DFT results

Ta4WRu in P4/mmm, no. 123 was studied in AM05, where its density of states within about 0.4 eV of the Fermi energy equals 0.562 states/eV per atom. CoSi in Pmmn was studied in r2SCAN, where its density of states within about 0.4 eV of the Fermi energy equals 0.482 states/eV per atom, its DOS spin polarization near EF equals -7.10 % and its max. atomic spin moment ms equals 0.625 μ_B. BaAu2Al2 in P4/nmm was studied in rSCAN, where its density of states within about 0.4 eV of the Fermi energy equals 0.547 states/eV per atom. AgCu2I2Br2 in P-42m, no. 111 (periodic 2/2 multilayer) was studied in GFN1-xTB (tight binding), where its density of states within about 0.4 eV of the Fermi energy equals 1.871 states/eV per atom. Within r2SCAN, Ti4ZnGaN2 in P-3m1, no. 164 (periodic 2/2 multilayer) is found to have a density of states within about 0.4 eV of the Fermi energy of 0.438 states/eV per atom. Within PBEsol, Rh6CoNi in Pmma, no. 51 (periodic 2/2 multilayer) (remark: doubtful) is found to have a density of states within about 0.4 eV of the Fermi energy of 1.476 states/eV per atom and a max. atomic spin moment ms of 1.813 μ_B. CoInSn in P4/nbm, no. 125 (periodic 2/2 multilayer) was studied in HISS, where its density of states within about 0.4 eV of the Fermi energy equals 0.334 states/eV per atom. ZrTl3Cd3 in R-3m, no. 166 (periodic 1/1 multilayer) was studied in r2SCAN, where its density of states within about 0.4 eV of the Fermi energy equals 0.334 states/eV per atom. CaLaTe2 in P4/mmm, no. 123 was studied in WC, where its density of states within about 0.4 eV of the Fermi energy equals 0.417 states/eV per atom. Within AM05, LaRh2Si2N in I4/mmm is found to have a density of states within about 0.4 eV of the Fermi energy of 0.408 states/eV per atom. Within PBEsol, TiAlB4 in P6/mmm (1 + 1 superlattice) is found to have a density of states within about 0.4 eV of the Fermi energy of 0.237 states/eV per atom. Within AM05, Mn2CoRhZn4 in P4/mmm (1 + 1 superlattice) is found to have a density of states within about 0.4 eV of the Fermi energy of 0.659 states/eV per atom, a DOS spin polarization near EF of -47.15 % and a max. atomic spin moment ms of 3.512 μ_B. Within r2SCAN+rVV10, Mo6RhGa in Pm-3 is found to have a density of states within about 0.4 eV of the Fermi energy of 0.879 states/eV per atom. LaV2Si2C in P4/mmm was studied in TPSS, where its density of states within about 0.4 eV of the Fermi energy equals 0.641 states/eV per atom. Within MN12-L, Zr4FeCo in I422, no. 97 is found to have a density of states within about 0.4 eV of the Fermi energy of 0.915 states/eV per atom. Within revTPSS, Cr6CoRh in Pm-3, no. 200 (periodic 1/1 multilayer) is found to have a density of states within about 0.4 eV of the Fermi energy of 1.232 states/eV per atom, a DOS spin polarization near EF of 1.55 % and a max. atomic spin moment ms of 0.978 μ_B. TaNi4Zn in F-43m, no. 216 was studied in HSE06, where its density of states within about 0.4 eV of the Fermi energy equals 0.547 states/eV per atom. Y3ZnN in Pm-3m, no. 221 was studied in HSE06, where its density of states within about 0.4 eV of the Fermi energy equals 0.615 states/eV per atom. Within optB88-vdW, NbPtSe3Te in P3m1, no. 156 is found to have a density of states within about 0.4 eV of the Fermi energy of 0.369 states/eV per atom. Rh3Mg2In in P4/mmm, no. 123 was studied in r2SCAN+D3(BJ)-ATM, where its density of states within about 0.4 eV of the Fermi energy equals 0.434 states/eV per atom. Ti8VMo in P4/n, no. 85 (periodic 2/2 multilayer) was studied in MGGAC, where its density of states within about 0.4 eV of the Fermi energy equals 1.537 states/eV per atom. Within AM05, CoNiSi2 in Pmm2, no. 25 (periodic 1/1 multilayer) is found to have a density of states within about 0.4 eV of the Fermi energy of 0.447 states/eV per atom, a DOS spin polarization near EF of -9.41 % and a max. atomic spin moment ms of 0.224 μ_B. Within LAK, CaPbCu4O6 in Pmm2 (1 + 1 superlattice) is found to have a density of states within about 0.4 eV of the Fermi energy of 0.296 states/eV per atom. HgCu2SbSe2S2 in Cm, no. 8 (periodic 2/2 multilayer) was studied in HSE06 (remark: doubtful: the average over energy may be far from the value at the Fermi level itself, and can even change the other way), where its density of states within about 0.4 eV of the Fermi energy equals 0.214 states/eV per atom.